## Mg2Si2P3Sb (No. 5), on the lattice of Mg2Si2P3As
QSGW results
calculated band gap: 1.61 eV

## Mg2Ca2Si3Ge3 (No. 6)
LDA results
calculated band gap: 0.00 eV